## Cl6MgZn2 [Ibam, no. 72]
r²SCAN+rVV10 shifted to the HSE06 gap results
refractive index at 589 nm for light polarized along a: 1.70
refractive index nb at 589 nm: 1.68
n (E ∥ c, λ = 589 nm): 1.68

## Mo2GeB [P63/mmc]
r2SCAN results
ratio of absorption cross-section to particle volume for a small sphere suspended in water at wavelengths of 400 to 700 nm: 13 μm²/μm³
ratio of absorption cross-section to particle volume for a small sphere suspended in water at wavelengths of 700 to 1350 nm: 5.0 μm²/μm³